Simulation summary

r²SCAN with HSE06 band edges gives a La$_{2}$Ni$_{3}$ contact to O-terminated diamond (001) (remark: this method failed its lab check) an n-type SBH of 3.88 eV and a p-type SBH of 1.42 eV.
r²SCAN with hybrid band edges predicts that Ba$_{0.8}$Ti$_{0.2}$O$_{1.2}$/GaN (remark: a learned potential made the glass; this method failed a lab check: barrier for electrons) has a conduction band offset (Ba$_{0.8}$Ti$_{0.2}$O$_{1.2}$ relative to GaN) of 1.279 eV.
r²SCAN+rVV10 with HSE06 band edges gives a Mo (110)/olivine-structured Mg$_{2}$SiO$_{4}$ (100) stack an n-type SBH of 2.77 eV.
r²SCAN with HSE06 band edges gives an YB$_{12}$ contact to GaN (10$\bar{1}$0) (remark: this method failed its lab check) an n-type SBH of 0.51 eV and a p-type SBH of 2.64 eV.
r²SCAN with HSE06 band edges gives a Pd$_{2}$Ga contact to Si (001) (remark: this method failed its lab check) an n-type SBH of 0.65 eV and a p-type SBH of 0.47 eV.
r²SCAN with HSE06 band edges gives ScCo2 on 4H-SiC(0001) (remark: this method failed its lab check) an n-type SBH of 1.60 eV and a p-type SBH of 1.53 eV.
r²SCAN+rVV10 with HSE06 band edges predicts that PrCd (100) (Pm$\bar{3}$m)/Mg$_{3}$P$_{2}$ (100) (Ia$\bar{3}$) (remark: this method failed a lab check: a barrier's change between two metals on one substrate; 4f levels left out) has an n-type SBH of 0.62 eV and a p-type SBH of 1.61 eV.
r²SCAN+rVV10 with HSE06 band edges predicts that monolayer TiS3 on In(101) (remark: this method failed a lab check: a barrier's change between two contacts, against spectra) has an n-type SBH of 0.186 eV and a p-type SBH of 0.929 eV.